Simulation summary

[rSCAN] ordered MgS0.6Se0.4(11-20) surface (R3m), 6.2 Å film: ionization energy = 6.35 eV